DFT results

Pd<sub>3</sub>Ti<sub>4</sub>V (space group #123); DFT-r2SCAN; heat of formation: -0.4 eV per atom
RuAu (space group P4/nmm); DFT-r2SCAN; compression modulus: 199 GPa
Pb<sub>2</sub>SeTe (space group #166), under biaxial strain of +1.5% in the (0001) plane; GFN1-xTB (tight binding); cell volume per atom: 28 Å³ per atom
AsLi<sub>2</sub>S<sub>4</sub>Tl (space group #121); PET-MAD-S 1.6 (machine-learned potential); lowest ω<sub>opt</sub>(Γ) (< 0 if imaginary): 49.74 cm-1
Al<sub>2</sub>Ga<sub>3</sub>P<sub>2</sub>Sb<sub>3</sub> (space group #160), constrained to the Ga<sub>3</sub>Al<sub>2</sub>As<sub>2</sub>Sb<sub>3</sub> lattice; DFT-r2SCAN (remark: without LO-TO splitting); highest Γ-point phonon frequency: 409 cm-1
Sn5GeSi3C (space group Cm), -3% biaxial strain in the (001) plane; DFT-PBEsol; lowest ω<sub>opt</sub>(Γ) (< 0 if imaginary): 45.29 cm-1
Hg<sub>3</sub>Se<sub>4</sub>Zn (space group #160), under biaxial strain of -1% in the (11-20) plane; DFT-r2SCAN; lattice parameter a: 4.249 Å; cell parameter along the c axis: 41.79 Å; ρ: 7.419 g/cm³; average nearest-neighbor distance: 2.577 Å; shortest Hg–neighbor distance in the first coordination shell: 2.638 Å; longest Hg bond length in the first coordination shell: 2.656 Å
MoNbS<sub>8</sub>Ta<sub>2</sub> (space group #25); r²SCAN+rVV10; cell volume per atom: 19 Å³ per atom
Ti2VMo2 (space group R-3m); MS0 (remark: doubtful: it includes the strain energy of another functional's geometry); heat of formation: -0.1 eV per atom
Al<sub>2</sub>GeS (space group #122), under biaxial strain of -0.5% in the (110) plane; SevenNet-l3i5 (machine-learned potential); cell volume per atom: 23 Å³ per atom
As<sub>2</sub>Sr (space group #11); MACE-MPA-0 (machine-learned potential); lowest ω<sub>opt</sub>(Γ) (< 0 if imaginary): 53.64 cm-1
AlB<sub>2</sub>N<sub>3</sub> (space group #36), external pressure of 8 GPa; evGW0@PBEsol; calculated smallest valence-to-conduction band gap at the same k-point: 6.484 eV
BaCaNi<sub>2</sub>Si<sub>2</sub> (space group #99); DFT-HSE06; density of states N(E) averaged over approximately E<sub>F</sub> ± 0.4 eV: 0.520 states/eV per atom
GeNSc<sub>2</sub> (space group #194); DFT-r2SCAN; density of states N(E) averaged over approximately E<sub>F</sub> ± 0.2 eV: 0.277 states/eV per atom
HfNi<sub>4</sub> (space group #87); DFT-PBEsol; cell volume per atom: 12 Å³ per atom
CHf<sub>2</sub>N (space group #58); DFT-r2SCAN; electron-phonon interaction constant lambda: 0.558; electronic mean free path at T = 300 K: 5.007 nm
Co<sub>4</sub>Pt (space group #71); DFT (LDA); calculated bandgap: 0.0 eV
S<sub>2</sub>Se<sub>2</sub>Sn<sub>5</sub>Te (space group #160), under biaxial strain of +1.2% in the (10-10) plane; BLYP; calculated smallest valence-to-conduction band gap at the same k-point: 0.261 eV
AlAs<sub>3</sub>Ga<sub>3</sub>P (space group #25); DFT-HSE06; calculated smallest valence-to-conduction band gap at the same k-point: 1.898 eV
Sn<sub>2</sub>TiZr<sub>5</sub> (space group #139); DFT-r2SCAN; cell volume per atom: 22 Å³ per atom
cubic perovskite F<sub>3</sub>RbV; MS-PBEl; maximum atom-resolved spin moment: 2.700 μ_B
PPdY (space group #194), under biaxial strain of +2% in the (0001) plane; r²SCAN+rVV10 (remark: doubtful: the average over energy may be far from the value at the Fermi level itself, and can even change the other way); density of states N(E) averaged over approximately E<sub>F</sub> ± 0.2 eV: 0.298 states/eV per atom
CaO<sub>3</sub>Ti (space group #161); DFT-PBEsol (remark: without LO-TO splitting); highest Γ-point phonon frequency: 815 cm-1
AlCdSbSe (space group #160); DFT-PBEsol; calculated smallest valence-to-conduction band gap at the same k-point: 0.398 eV
AgAsKRb (space group #11); DFT-PBEsol; lowest ω<sub>opt</sub>(Γ) (< 0 if imaginary): 55.87 cm-1
Mn3Si (space group Pm-3m), on the lattice of Mn3Ge; MS-PBEl; net magnetization: 1.7 Bohr magnetons per atom
CdCl<sub>3</sub>Na (space group #221); DFT (LDA); cell volume per atom: 26 Å³ per atom
stannite-type Ag<sub>2</sub>S<sub>4</sub>SnZn; PET-OMat-S (machine-learned potential); cell volume per atom: 24 Å³ per atom
Cd<sub>2</sub>STe<sub>3</sub>Zn<sub>2</sub> (space group #6); Stillinger-Weber (force field) (remark: without LO-TO splitting); highest Γ-point phonon frequency: 387 cm-1
Y2W2Se9 (space group P-1); DFT-PBEsol; Debye temperature (elastic): 193.0 K
Al<sub>4</sub>AsP<sub>3</sub> (space group #160); DFT-PBEsol; static dielectric constant: 11
Ag2CdZrS4 (space group I-42m); PET-MAD-S 1.6+D3(BJ) (machine-learned potential); compression modulus: 61 GPa